Relaxed structures from a DFT study of interstitial H in amorphous In-Mg oxide (In:Mg = 5:1)

They can include metastable forms and reference structures, such as a clean host or a free molecule. Learned potentials proposed many of the starting structures, and made any amorphous part.

A periodic cell (HIn50Mg10O85, charge -1), relaxed in HSE06:
146
Lattice="12.4123 0 0 0 12.4123 0 0 0 12.4123" pbc="T T T"
O 5.59 10.134 0.113
O 7.111 0.379 0.226
In 11.595 2.402 0.198
Mg 2.182 5.261 0.218
O 4.998 2.789 0.471
Mg 9.491 7.992 0.727
In 3.202 10.921 0.78
O 6.795 4.955 0.877
O 0.984 11.263 0.858
In 9.915 11.516 0.988
In 2.997 2.184 1.083
O 3.835 5.781 1.186
O 9.639 6.029 1.181
In 5.68 6.745 1.28
O 0.872 1.932 1.535
O 2.301 9.061 1.456
O 7.581 7.935 1.558
In 0.196 9.274 1.71
O 10.403 9.554 1.734
In 11.612 5.676 1.811
In 9.044 3.075 1.937
O 11.101 3.498 1.937
O 8.026 10.845 1.981
O 1.239 4.976 2.086
In 6.237 9.604 2.061
In 7.327 0.384 2.33
In 5.639 3.792 2.337
O 9.428 0.869 2.432
O 7.172 2.417 2.393
O 2.961 0.499 2.533
O 4.462 10.694 2.484
In 0.932 0.034 2.62
Mg 8.265 6.149 2.648
H 11.45 11.666 2.639
O 12.098 7.497 2.695
O 3.586 3.424 2.824
O 4.859 8.013 2.836
In 2.985 5.727 3.029
In 0.488 3.288 3.234
O 6.315 5.695 3.295
In 9.008 9.316 3.333
In 3.108 9.174 3.382
O 8.812 4.437 3.644
O 1.176 10.562 3.779
O 9.239 7.365 3.897
O 12.285 1.345 4.03
In 4.238 12.096 3.987
In 10.505 0.088 4.079
O 11.716 4.96 4.142
O 2.113 7.455 4.143
O 6.955 9.336 4.116
O 6.4 12.357 4.232
Mg 5.997 7.539 4.431
In 0.017 6.878 4.641
O 5.744 3.154 4.686
O 9.478 10.801 4.702
O 3.612 5.314 4.914
In 3.644 3.188 4.963
In 7.162 4.55 5.119
O 1.462 3.24 5.207
O 3.592 10.444 5.184
In 10.134 4.125 5.253
O 3.988 1.119 5.376
In 7.391 10.703 5.642
In 6.538 1.504 5.724
O 7.099 6.515 5.733
O 8.335 2.715 5.771
In 1.564 10.659 5.853
In 3.009 7.005 6.045
In 9.107 7.33 5.961
O 11.259 7.969 5.992
O 10.856 0.194 6.113
In 0.206 1.699 6.122
O 4.895 7.979 6.121
O 1.015 6.236 6.566
O 8.656 9.218 6.581
O 10.979 2.893 6.666
O 9.481 5.443 6.714
Mg 10.33 10.354 6.673
O 7.862 0.064 6.77
O 1.437 0.166 6.828
O 2.18 8.836 6.899
O 3.527 3.155 7.142
In 9.425 1.389 7.168
In 1.805 4.359 7.226
O 12.295 10.303 7.163
In 4.312 9.634 7.342
In 3.467 0.965 7.388
In 5.837 6.52 7.46
In 0.262 8.175 7.497
O 6.283 10.423 7.479
O 5.649 1.369 7.626
O 6.596 4.493 7.61
O 3.792 5.9 7.658
O 0.785 2.66 8.075
O 3.424 11.368 8.137
Mg 7.86 9.284 8.365
In 8.537 4.849 8.494
O 7.55 7.181 8.499
Mg 6.588 12.243 8.506
In 5.186 3.208 8.623
In 0.226 11.884 8.57
O 10.902 0.647 8.819
O 9.108 2.786 8.842
O 9.783 10.052 8.818
In 11.244 2.935 8.947
O 4.307 8.208 9.099
O 1.706 4.859 9.301
O 3.626 1.74 9.463
O 12.383 7.804 9.493
O 10.668 4.987 9.561
In 3.41 6.26 9.664
O 8.07 0.154 9.878
Mg 9.801 11.758 9.861
O 4.755 4.754 10.022
O 1.367 0.366 10.139
In 1.83 2.635 10.12
In 3.341 12.005 10.143
In 0.12 5.815 10.245
O 7.019 9.357 10.19
O 5.47 11.919 10.243
O 12.368 10.517 10.25
O 6.458 2.588 10.408
Mg 8.344 2.027 10.55
O 7.924 5.184 10.547
In 10.708 9.116 10.488
In 7.497 7.296 10.597
O 12.239 2.799 10.732
In 4.972 9.065 10.857
In 1.317 8.807 11.058
O 3.007 10.04 11.137
O 2.051 6.793 11.179
O 9.469 7.545 11.22
In 7.268 11.108 11.363
In 6.043 4.317 11.529
In 5.46 1.172 11.63
In 9.783 5.148 11.615
O 5.659 7.171 11.597
O 9.392 10.638 11.563
Mg 0.28 11.955 11.59
O 2.342 3.451 11.956
O 11.893 5.336 12.134
O 3.548 0.358 12.203
O 9.41 3.055 12.165
O 12.04 8.596 12.186
O 11.073 0.398 12.251

A periodic cell (HIn50Mg10O85, charge -1), relaxed in r2SCAN:
146
Lattice="12.4123 0 0 0 12.4123 0 0 0 12.4123" pbc="T T T"
In 11.455 2.359 0.161
Mg 2.196 5.263 0.208
O 5.544 10.139 0.159
O 7.133 0.363 0.253
O 5.062 2.748 0.542
Mg 9.445 7.961 0.754
In 3.548 11.003 0.818
O 6.968 4.784 0.917
In 10.197 11.43 0.917
O 0.078 11.318 1.045
In 2.996 2.19 1.096
O 3.861 5.758 1.158
O 9.579 5.933 1.22
In 5.742 6.636 1.301
O 7.572 7.851 1.537
O 0.821 1.92 1.567
O 2.221 9.552 1.615
In 8.909 3.6 1.731
In 0.118 9.247 1.709
O 11.041 3.55 1.827
In 11.631 5.663 1.785
O 10.386 9.453 1.774
O 8.05 10.755 1.95
O 1.289 4.917 2.046
In 6.337 9.547 2.083
In 7.612 0.347 2.335
O 9.756 0.522 2.314
O 2.908 0.285 2.386
O 7.415 2.371 2.451
In 5.767 3.667 2.454
O 12.209 7.442 2.627
O 4.657 10.677 2.574
In 0.824 0.065 2.692
O 3.656 3.335 2.847
Mg 8.274 6.255 2.788
O 4.889 7.992 2.797
In 3.04 5.619 3.024
In 0.4 3.313 3.23
O 6.287 5.714 3.247
In 3.215 9.099 3.374
In 9.07 9.415 3.408
O 8.79 4.536 3.701
O 9.333 7.448 3.909
In 4.289 12.128 3.942
In 10.779 0.137 4.13
O 11.732 5.032 4.08
O 2.196 7.393 4.093
O 7.002 9.29 4.165
O 0.482 9.893 4.194
O 6.499 12.335 4.243
O 11.386 2.209 4.364
Mg 5.983 7.523 4.429
In 0.076 6.887 4.603
H 12.047 9.582 4.551
O 5.837 3.173 4.695
O 9.577 10.905 4.745
O 3.644 5.277 4.944
In 3.705 3.167 4.987
O 3.333 10.513 4.971
In 10.237 3.897 5.139
O 1.508 3.133 5.161
In 7.308 4.523 5.312
O 4.069 1.1 5.367
In 6.608 1.459 5.725
O 7.095 6.558 5.71
In 7.418 10.7 5.666
O 8.397 2.623 5.802
In 3.031 6.994 6.044
In 9.148 7.316 5.97
O 11.297 7.937 5.973
In 1.51 10.652 5.953
O 4.881 8.041 6.088
O 10.978 0.168 6.245
In 0.148 1.781 6.189
O 9.358 5.314 6.548
O 1.056 6.211 6.563
O 8.726 9.238 6.601
O 1.439 0.207 6.822
Mg 10.312 10.507 6.789
O 7.933 0 6.861
O 10.973 2.983 6.918
O 2.225 8.822 6.952
O 3.585 3.147 7.148
In 9.472 1.374 7.249
In 1.855 4.345 7.236
O 12.285 10.276 7.265
In 3.473 0.962 7.381
In 5.88 6.543 7.449
In 4.323 9.588 7.448
In 0.275 8.145 7.494
O 6.285 10.402 7.516
O 5.682 1.328 7.626
O 6.637 4.481 7.573
O 3.856 5.913 7.668
O 0.881 2.646 8.123
O 3.373 11.338 8.115
Mg 7.913 9.315 8.393
In 8.61 4.807 8.464
O 7.601 7.216 8.471
Mg 6.643 12.225 8.547
In 5.247 3.176 8.627
In 0.238 11.925 8.587
O 10.94 0.693 8.883
O 9.088 2.768 8.918
O 9.796 10.137 8.878
In 11.262 2.939 9.026
O 4.351 8.194 9.135
O 1.783 4.872 9.309
O 3.67 1.708 9.463
O 10.679 5.05 9.498
O 12.393 7.797 9.492
In 3.474 6.242 9.698
O 8.106 0.123 9.942
O 4.808 4.72 10.031
In 1.873 2.631 10.135
Mg 9.911 11.856 10.06
In 3.349 11.995 10.134
O 1.376 0.396 10.197
In 0.172 5.803 10.227
O 7.042 9.345 10.239
O 0.004 10.521 10.273
O 5.48 11.866 10.262
O 6.479 2.55 10.409
O 7.906 5.179 10.51
In 10.723 9.093 10.482
Mg 8.371 2.002 10.603
In 7.493 7.271 10.577
O 12.296 2.961 10.792
In 4.992 9.057 10.894
In 1.329 8.827 11.005
O 2.1 6.818 11.196
O 9.477 7.498 11.238
O 3.024 10.062 11.193
In 7.34 11.093 11.418
In 9.814 5.233 11.525
In 5.494 1.152 11.639
In 6.084 4.272 11.558
O 5.662 7.117 11.613
O 9.435 10.518 11.613
Mg 0.229 11.982 11.592
O 10.89 0.458 11.829
O 2.427 3.456 11.955
O 9.387 3.135 12.056
O 11.889 5.448 12.109
O 3.543 0.398 12.178
O 12.073 8.556 12.164

A periodic cell (HIn50Mg10O85, charge -1), relaxed in HSE06:
146
Lattice="12.4123 0 0 0 12.4123 0 0 0 12.4123" pbc="T T T"
In 11.454 2.363 0.153
Mg 2.22 5.256 0.206
O 5.532 10.128 0.167
O 7.108 0.331 0.278
O 5.056 2.753 0.537
Mg 9.416 7.948 0.771
In 3.553 11.004 0.818
O 6.948 4.787 0.896
In 10.207 11.425 0.917
O 0.068 11.308 1.04
In 2.997 2.191 1.096
O 3.848 5.796 1.177
O 9.576 5.92 1.224
In 5.746 6.633 1.317
O 0.822 1.929 1.574
O 7.56 7.851 1.563
O 2.211 9.581 1.636
In 8.91 3.631 1.719
In 0.112 9.236 1.693
O 11.038 3.554 1.809
In 11.638 5.659 1.766
O 10.38 9.443 1.764
O 1.285 4.906 2.045
O 8.038 10.751 1.973
In 6.333 9.557 2.096
In 7.624 0.35 2.345
O 9.755 0.474 2.337
O 2.904 0.295 2.384
O 7.432 2.38 2.414
In 5.776 3.659 2.442
O 12.219 7.429 2.614
O 4.659 10.692 2.569
In 0.826 0.067 2.668
O 3.676 3.335 2.84
Mg 8.274 6.264 2.811
O 4.907 8.009 2.811
In 3.026 5.603 3.026
In 0.381 3.307 3.23
O 6.29 5.697 3.236
In 3.217 9.098 3.365
In 9.07 9.434 3.406
O 8.796 4.537 3.708
O 9.321 7.474 3.914
In 4.279 12.13 3.939
In 10.812 0.115 4.133
O 11.735 5.03 4.082
O 2.21 7.389 4.091
O 7.008 9.315 4.185
O 0.455 9.877 4.228
O 6.493 12.359 4.242
O 11.376 2.211 4.367
Mg 5.999 7.552 4.44
In 0.095 6.878 4.589
H 12.031 9.556 4.591
O 5.84 3.167 4.695
O 9.59 10.897 4.757
O 3.616 5.262 4.939
O 3.293 10.525 4.928
In 3.704 3.16 4.979
O 1.503 3.11 5.148
In 10.241 3.901 5.145
In 7.308 4.513 5.297
O 4.045 1.098 5.361
In 6.613 1.463 5.727
O 7.103 6.542 5.695
In 7.436 10.701 5.686
O 8.391 2.632 5.812
In 1.502 10.644 5.949
In 3.048 6.992 6.039
In 9.161 7.317 5.963
O 11.321 7.895 5.973
O 4.887 8.046 6.108
O 10.978 0.175 6.242
In 0.147 1.775 6.185
O 9.362 5.325 6.558
O 1.087 6.203 6.554
O 8.739 9.227 6.618
O 1.431 0.194 6.833
Mg 10.318 10.501 6.803
O 7.932 0.011 6.861
O 10.972 2.976 6.914
O 2.231 8.822 6.943
O 3.579 3.153 7.136
In 9.48 1.374 7.234
In 1.848 4.335 7.228
O 12.288 10.268 7.27
In 3.471 0.959 7.373
In 5.9 6.525 7.429
In 0.291 8.139 7.483
In 4.332 9.573 7.492
O 6.29 10.405 7.519
O 5.677 1.341 7.616
O 6.645 4.476 7.58
O 3.89 5.937 7.668
O 0.872 2.654 8.117
O 3.41 11.345 8.122
Mg 7.904 9.32 8.401
In 8.617 4.779 8.453
O 7.556 7.246 8.477
In 5.234 3.177 8.621
In 0.234 11.918 8.59
Mg 6.634 12.239 8.55
O 10.943 0.684 8.878
O 9.101 2.76 8.907
O 9.791 10.131 8.897
In 11.268 2.933 9.02
O 4.284 8.22 9.185
O 1.775 4.879 9.293
O 3.645 1.712 9.436
O 10.691 5.038 9.497
O 12.409 7.795 9.476
In 3.467 6.233 9.682
O 8.101 0.132 9.952
O 4.801 4.716 10.031
In 1.864 2.622 10.134
Mg 9.901 11.859 10.056
In 3.359 12.002 10.138
O 1.381 0.381 10.194
In 0.176 5.809 10.22
O 7.026 9.352 10.253
O 0.002 10.518 10.263
O 5.483 11.9 10.273
O 6.473 2.553 10.413
O 7.922 5.191 10.484
In 10.724 9.107 10.5
Mg 8.369 2.015 10.586
In 7.496 7.277 10.569
O 12.294 2.943 10.785
In 4.988 9.036 10.926
In 1.341 8.824 10.979
O 2.103 6.81 11.182
O 9.467 7.513 11.25
O 3.016 10.069 11.205
In 7.333 11.1 11.411
In 6.089 4.276 11.541
In 9.814 5.238 11.51
O 5.692 7.117 11.629
O 9.432 10.54 11.618
Mg 0.224 11.971 11.584
In 5.507 1.156 11.661
O 10.902 0.465 11.848
O 9.387 3.15 12.05
O 2.422 3.445 11.952
O 11.869 5.467 12.09
O 12.098 8.571 12.144
O 3.556 0.396 12.182

A periodic cell (HIn50Mg10O85, charge -1), relaxed in r2SCAN:
146
Lattice="12.4123 0 0 0 12.4123 0 0 0 12.4123" pbc="T T T"
In 11.448 2.329 0.121
O 5.586 10.046 0.119
Mg 2.184 5.224 0.215
O 7.133 0.351 0.265
O 5.053 2.732 0.587
In 3.607 10.781 0.617
Mg 9.434 7.98 0.763
In 10.248 11.412 0.913
O 6.961 4.823 0.964
O 0.135 11.246 1.003
In 2.985 2.151 1.194
O 3.788 5.797 1.222
O 9.593 5.945 1.228
O 2.267 9.275 1.231
In 5.654 6.696 1.307
O 0.747 1.78 1.495
O 7.531 7.855 1.531
In 8.899 3.601 1.729
O 11.018 3.56 1.785
In 11.641 5.684 1.786
In 0.147 9.213 1.757
O 10.405 9.453 1.807
O 8.025 10.735 1.936
O 1.242 4.838 2.025
In 6.287 9.581 2.115
In 7.634 0.345 2.334
O 9.758 0.524 2.269
O 7.413 2.374 2.452
In 5.797 3.709 2.483
O 4.502 10.729 2.494
O 12.224 7.421 2.716
In 0.818 12.28 2.728
O 2.816 0.589 2.795
Mg 8.216 6.259 2.764
O 4.842 8.083 2.803
O 3.716 3.431 2.892
In 0.291 3.19 3.086
In 2.933 5.555 3.076
O 6.186 5.776 3.27
In 3.077 9.152 3.286
In 9.053 9.413 3.409
O 8.766 4.552 3.701
O 1.221 10.224 3.724
O 9.285 7.441 3.901
In 4.341 12.092 3.998
In 10.785 0.102 4.099
O 11.82 4.933 4.144
O 2.211 7.373 4.105
H 2.037 1.622 4.197
O 6.972 9.319 4.174
O 6.53 12.338 4.223
O 11.35 2.191 4.375
Mg 5.975 7.558 4.426
O 1.663 2.398 4.682
O 5.887 3.249 4.734
In 0.064 6.82 4.69
O 9.509 10.934 4.728
In 3.809 3.143 5.016
In 10.225 3.873 5.129
O 2.983 5.047 5.122
O 3.616 10.483 5.195
O 4.255 1.103 5.428
In 7.359 4.557 5.414
In 6.607 1.459 5.746
O 7.088 6.596 5.744
In 7.442 10.716 5.673
O 8.394 2.624 5.829
In 1.561 10.641 5.809
In 9.15 7.316 5.969
O 11.28 7.909 6.01
In 2.986 7.017 6.068
O 4.86 7.951 6.068
O 10.948 0.148 6.236
In 0.113 1.706 6.207
O 9.338 5.292 6.538
O 8.755 9.245 6.595
O 1.014 6.264 6.698
Mg 10.351 10.5 6.726
O 1.479 0.177 6.792
O 7.925 0.01 6.875
O 10.972 2.958 6.903
O 2.216 8.854 6.917
O 3.62 3.107 7.153
In 4.338 9.672 7.247
O 12.327 10.294 7.16
In 9.47 1.363 7.27
In 3.51 0.953 7.399
In 2.034 4.479 7.364
In 5.874 6.629 7.517
In 0.266 8.193 7.531
O 6.321 10.383 7.517
O 6.626 4.539 7.63
O 5.733 1.342 7.692
O 3.8 5.879 7.69
O 0.939 2.739 7.994
O 3.448 11.368 8.139
Mg 7.995 9.306 8.398
In 8.62 4.844 8.498
O 7.693 7.188 8.499
In 0.284 11.859 8.574
Mg 6.665 12.209 8.572
In 5.293 3.166 8.674
O 11.01 0.691 8.863
O 9.111 2.783 8.925
O 9.883 10.128 8.873
In 11.297 2.966 8.985
O 4.56 8.099 8.977
O 1.843 4.833 9.444
O 3.698 1.726 9.511
O 10.702 5.064 9.501
O 0.009 7.818 9.531
In 3.552 6.267 9.762
O 8.149 0.106 9.945
O 4.818 4.69 10.078
Mg 9.965 11.851 10.057
In 3.374 12.019 10.132
O 1.404 0.406 10.168
In 1.898 2.641 10.165
In 0.196 5.836 10.229
O 7.131 9.351 10.231
O 0.076 10.502 10.304
O 5.502 11.861 10.314
O 6.496 2.532 10.465
In 10.778 9.077 10.498
Mg 8.389 1.993 10.6
O 7.921 5.166 10.556
In 7.521 7.258 10.608
In 5.08 9.066 10.739
O 12.309 2.94 10.756
O 3.121 10.003 11
O 2.138 6.815 11.218
In 1.381 8.815 11.2
O 9.499 7.487 11.254
In 7.391 11.089 11.446
In 9.848 5.235 11.537
In 6.114 4.258 11.599
O 5.637 7.11 11.572
O 9.471 10.494 11.623
Mg 0.277 12.001 11.588
In 5.477 1.142 11.696
O 10.912 0.422 11.801
O 2.422 3.389 12.032
O 9.394 3.127 12.054
O 11.928 5.428 12.113
O 12.041 8.502 12.214
O 3.516 0.315 12.292

A periodic cell (HIn50Mg10O85, charge -1), relaxed in HSE06:
146
Lattice="12.4123 0 0 0 12.4123 0 0 0 12.4123" pbc="T T T"
In 11.451 2.323 0.115
O 5.567 10.024 0.131
Mg 2.213 5.216 0.21
O 7.1 0.305 0.297
O 5.043 2.726 0.584
In 3.611 10.775 0.627
Mg 9.4 7.961 0.782
O 6.938 4.817 0.943
In 10.259 11.404 0.917
O 0.13 11.238 1.01
In 2.983 2.143 1.198
O 3.789 5.819 1.229
O 9.586 5.924 1.231
In 5.664 6.692 1.326
O 2.272 9.306 1.283
O 0.747 1.784 1.501
O 7.521 7.853 1.562
In 8.902 3.632 1.717
In 0.15 9.195 1.714
O 11.018 3.558 1.766
In 11.647 5.676 1.764
O 10.401 9.438 1.79
O 1.241 4.835 2.02
O 8.008 10.726 1.971
In 6.279 9.583 2.136
In 7.642 0.344 2.346
O 9.755 0.473 2.293
O 7.431 2.381 2.411
In 5.805 3.698 2.471
O 4.503 10.735 2.507
O 12.226 7.413 2.686
In 0.826 12.268 2.732
O 2.811 0.588 2.802
Mg 8.217 6.265 2.795
O 4.845 8.089 2.825
O 3.733 3.425 2.882
In 0.274 3.184 3.079
In 2.93 5.551 3.065
O 6.202 5.766 3.259
In 3.074 9.158 3.3
In 9.055 9.428 3.404
O 8.774 4.549 3.71
O 1.243 10.242 3.762
O 9.279 7.464 3.908
In 4.335 12.092 4.009
In 10.812 0.086 4.106
O 11.818 4.934 4.136
O 2.203 7.372 4.104
H 2.03 1.643 4.192
O 6.978 9.331 4.197
O 6.525 12.361 4.226
O 11.346 2.197 4.38
Mg 5.983 7.567 4.437
O 1.656 2.414 4.676
O 5.896 3.241 4.728
In 0.075 6.816 4.66
O 9.529 10.921 4.74
In 3.818 3.149 5.006
In 10.23 3.879 5.134
O 3.063 5.073 5.086
O 3.627 10.494 5.219
O 4.241 1.111 5.426
In 7.359 4.55 5.405
In 6.607 1.463 5.749
O 7.088 6.579 5.74
In 7.464 10.715 5.687
O 8.384 2.633 5.84
In 1.571 10.645 5.825
In 9.153 7.318 5.964
O 11.301 7.866 6
In 2.994 7.012 6.058
O 4.863 7.947 6.09
O 10.947 0.158 6.238
In 0.112 1.709 6.202
O 9.334 5.301 6.545
O 8.771 9.236 6.614
O 1.043 6.243 6.677
Mg 10.356 10.503 6.736
O 1.469 0.176 6.806
O 7.924 0.021 6.874
O 10.967 2.953 6.899
O 2.216 8.847 6.909
O 3.61 3.115 7.138
O 12.331 10.288 7.164
In 9.473 1.368 7.256
In 4.347 9.676 7.252
In 3.506 0.957 7.392
In 2.037 4.478 7.381
In 5.873 6.617 7.51
In 0.276 8.181 7.505
O 6.327 10.389 7.513
O 6.622 4.537 7.638
O 5.728 1.356 7.685
O 3.801 5.883 7.689
O 0.925 2.752 7.982
O 3.475 11.378 8.143
Mg 7.977 9.311 8.404
In 8.616 4.824 8.485
O 7.652 7.206 8.503
In 0.272 11.863 8.575
Mg 6.657 12.224 8.574
In 5.278 3.166 8.672
O 11.005 0.688 8.862
O 9.119 2.783 8.912
O 9.868 10.129 8.894
In 11.3 2.966 8.977
O 4.534 8.099 9.008
O 1.829 4.83 9.45
O 3.666 1.732 9.482
O 10.711 5.055 9.499
O 0.014 7.813 9.501
In 3.544 6.259 9.746
O 8.141 0.12 9.96
O 4.812 4.691 10.075
Mg 9.954 11.862 10.06
In 3.383 12.022 10.134
O 1.409 0.387 10.17
In 1.887 2.63 10.175
In 0.192 5.842 10.223
O 7.111 9.357 10.244
O 0.068 10.502 10.282
O 5.501 11.896 10.325
O 6.485 2.534 10.472
O 7.934 5.173 10.533
In 10.763 9.091 10.51
Mg 8.383 2.015 10.58
In 7.524 7.261 10.597
O 12.303 2.919 10.749
In 5.073 9.033 10.77
O 3.115 10.001 11.01
In 1.377 8.816 11.11
O 2.142 6.821 11.196
O 9.487 7.499 11.268
In 7.382 11.093 11.436
In 9.844 5.232 11.522
In 6.11 4.262 11.585
O 5.673 7.104 11.594
O 9.463 10.517 11.629
Mg 0.276 11.983 11.585
In 5.489 1.139 11.722
O 10.926 0.42 11.819
O 9.397 3.136 12.047
O 2.418 3.376 12.036
O 11.903 5.451 12.094
O 12.074 8.524 12.17
O 3.525 0.301 12.299

A periodic cell (In50Mg10O85), relaxed in r2SCAN:
145
Lattice="12.4123 0 0 0 12.4123 0 0 0 12.4123" pbc="T T T"
In 11.419 2.281 0.154
Mg 2.086 5.264 0.191
O 5.559 10.082 0.155
O 7.114 0.295 0.275
O 5.076 2.753 0.53
Mg 9.38 7.897 0.726
In 3.677 11.014 0.8
O 6.962 4.779 0.906
In 10.114 11.37 0.897
O 12.344 11.26 0.952
In 3.026 2.225 1.098
O 3.745 5.836 1.118
O 9.577 5.88 1.202
In 5.673 6.606 1.255
O 7.525 7.791 1.483
In 0.06 9.165 1.543
O 0.825 1.749 1.616
In 8.906 3.585 1.698
O 10.358 9.361 1.723
O 11.051 3.48 1.814
In 11.617 5.61 1.791
O 2.052 9.978 1.902
O 8.081 10.716 1.959
O 1.257 4.855 2.058
In 6.366 9.502 2.079
In 7.642 0.312 2.353
O 3.108 0.394 2.382
O 9.818 0.424 2.367
O 7.431 2.332 2.416
In 1.126 12.188 2.391
In 5.79 3.645 2.46
O 12.243 7.425 2.604
O 4.699 10.65 2.589
O 3.669 3.384 2.837
Mg 8.218 6.207 2.752
O 4.85 7.978 2.764
In 3.009 5.616 3.005
In 0.41 3.219 3.208
O 6.232 5.704 3.202
In 3.249 9.121 3.402
In 9.102 9.357 3.416
O 8.767 4.491 3.676
O 9.322 7.378 3.865
O 11.702 4.96 4.049
In 4.354 12.128 3.958
O 2.138 7.454 4.077
O 7.005 9.229 4.143
O 0.257 11.515 4.123
In 10.706 0.056 4.231
O 6.523 12.305 4.245
O 11.443 2.064 4.333
Mg 5.947 7.479 4.397
In 0.031 6.815 4.595
O 5.84 3.152 4.684
O 9.503 10.842 4.78
O 3.603 5.295 4.93
O 3.236 10.583 4.931
In 3.703 3.171 4.979
O 1.512 3.1 5.132
In 10.218 3.813 5.097
In 7.323 4.473 5.332
O 4.094 1.1 5.383
In 6.588 1.428 5.741
O 7.064 6.516 5.669
In 7.388 10.645 5.662
O 8.402 2.561 5.771
In 1.379 10.805 5.833
In 9.126 7.262 5.931
O 11.267 7.892 5.933
In 2.995 7.012 6.022
O 4.847 8.05 6.058
In 0.144 1.784 6.195
O 10.927 0.143 6.315
O 9.315 5.257 6.512
O 1.043 6.198 6.54
O 8.683 9.163 6.595
O 2.16 8.887 6.802
Mg 10.265 10.453 6.779
O 1.429 0.252 6.871
O 10.952 2.962 6.884
O 7.895 12.374 6.865
O 3.58 3.155 7.139
In 1.858 4.354 7.248
O 12.25 10.288 7.187
In 9.436 1.343 7.273
In 3.466 0.966 7.391
In 5.853 6.494 7.391
In 0.263 8.175 7.418
In 4.238 9.595 7.422
O 6.231 10.364 7.498
O 5.669 1.313 7.645
O 6.623 4.442 7.551
O 3.833 5.949 7.669
O 0.85 2.675 8.126
O 3.359 11.353 8.139
Mg 7.859 9.265 8.368
In 8.588 4.796 8.453
O 7.533 7.172 8.461
Mg 6.604 12.186 8.539
In 5.233 3.156 8.633
In 0.2 11.931 8.55
O 9.757 10.108 8.845
O 10.914 0.693 8.913
O 9.076 2.765 8.905
In 11.25 2.937 9.012
O 4.088 8.287 9.17
O 1.786 4.859 9.325
O 12.377 7.795 9.407
O 3.643 1.713 9.47
O 10.683 5.042 9.483
In 3.477 6.232 9.72
O 8.071 0.099 9.928
O 4.816 4.708 10.02
Mg 9.868 11.82 10.031
In 1.84 2.624 10.144
In 3.313 12.006 10.147
O 1.336 0.387 10.194
In 0.168 5.827 10.201
O 6.999 9.307 10.211
O 12.391 10.497 10.192
O 5.452 11.829 10.28
O 6.482 2.521 10.404
In 10.695 9.053 10.427
O 7.909 5.154 10.502
Mg 8.377 1.975 10.583
In 7.461 7.235 10.57
O 12.259 2.915 10.802
In 1.347 8.834 10.832
In 4.954 9.059 10.861
O 2.059 6.828 11.166
O 9.462 7.461 11.21
O 2.989 10.081 11.293
In 7.317 11.06 11.387
In 6.1 4.246 11.542
In 9.834 5.202 11.502
Mg 0.137 11.956 11.517
In 5.506 1.136 11.644
O 5.601 7.098 11.557
O 9.403 10.46 11.575
O 10.793 0.418 11.805
O 9.378 3.113 12.04
O 2.376 3.446 11.976
O 12.115 8.506 12.038
O 11.923 5.443 12.105
O 3.542 0.405 12.171
